Simulation summary

According to GGA-PBE, a (110)-oriented indium monoantimonide-I surface (11.7-Å-thick slab) has an E$_{vac}$ − E$_{CBM}$ of 4.03 eV. Experiment gives the (110) surface of InSb (F-43m) an electron affinity of 4.59 eV (single crystal, (110) face, photoelectric threshold minus gap).